Ir4RhAl5 (space group P4/m) by DFT (PBEsol) => phonon-limited resistivity at 300 K 6 μΩ cm
H5NBr2 (space group Imm2), at 4 GPa by DFT-LDA (remark: without LO-TO splitting) => top optical phonon 3128 cm-1
MnIr2 (space group Cmmm), +3.6% uniaxial strain along [010], other dimensions held by DFT (PBEsol) => net moment 0.8 μB/atom
Ag4C2S5O (space group P1) by r2SCAN+D4 (remark: doubtful: the cell and its end members may not have kept one structure) => energy of mixing from Ag2CO3 and Ag2CS3 in the P21/m structure -2.437 meV/atom
V2Sn (space group I4/mmm) by DFT-LDA => lowest optical phonon at the zone centre (negative if imaginary) 178.0 cm⁻¹
Hg3Cd3S5Se (space group P3m1) by PBE0 => calculated smallest direct gap 1.296 eV
IrPd3Al4 (space group P4/mmm) by MACE-MPA-0 (machine-learned potential) => shear modulus (Hill average) 51.45 GPa, Young's modulus (Hill average) 140.2 GPa, elastic constant C11 213.4 GPa, elastic constant C12 147.3 GPa, elastic constant C13 156.7 GPa, elastic constant C33 186.2 GPa
BeHg2Zn2Te5 (space group R3m) by DFT (r2SCAN) => lattice constant a 4.380 Å, lattice constant c 54.29 Å, density 6.512 g/cm³, mean distance to the nearest neighbour 2.644 Å
SrHfAs2O8 (space group P-3m1) by PET-OMat-S (machine-learned potential) => shear modulus (Hill average) 33.64 GPa, Young's modulus (Hill average) 86.02 GPa, elastic constant C11 145.0 GPa, elastic constant C12 76.44 GPa, elastic constant C13 25.07 GPa, elastic constant C33 83.75 GPa
Ti2PtNiCu2Al2 (space group P-4m2) by DFT (PBEsol) (remark: without LO-TO splitting) => top optical phonon 330 cm-1
Ti3Ir2Si3 (space group P-62m), on the lattice of Ti3Ir2Ge3 by optB88-vdW => calculated band gap 0.0 eV
CsAg5Bi2 (space group P3m1) by DFT (r2SCAN) => density 7.884 g/cm³, mean distance to the nearest neighbour 2.961 Å, lattice constant a 4.821 Å, lattice constant c 11.41 Å, mean distance from the Ag site to its first shell of neighbours 3.044 Å
Bi2Te3-type In2Te3 (space group R-3m), -1.2% uniaxial strain along [0001] by HSE06+D3(BJ) (remark: without LO-TO splitting) => top optical phonon 160 cm-1
Fe4GaAlSn2 (space group Pmmm) by MACE-MPA-0 (machine-learned potential) (remark: doubtful: it relaxed to a cell whose proportions differ from the given one's by over 8%) => volume 14 Å³/atom
HfPtHg (space group P21/m) by r2SCAN+SOC => density of states within about 0.4 eV of the Fermi level 0.407 states/eV per atom
TaPt3 (space group Pm-3m) by DFT (r2SCAN) (remark: without LO-TO splitting) => top optical phonon 159 cm-1